Calculated properties

When substitutional Sb on the Te site (Sb_Te) in Rb2NaLiTe2 (space group No. 115) (1 in 8) is calculated with HSE, the calculated widest gap near the Fermi level is 1.289 eV, the calculated gap between filled and empty levels is 0.818 eV, the net spin moment of the cell is 1 μB and the largest spin moment on one atom is 0.464 μB.

We ran HSE on CdZn5Te6 (space group No. 115) and found that its calculated widest gap near the Fermi level is 2.027 eV and its calculated gap between filled and empty levels is 2.027 eV.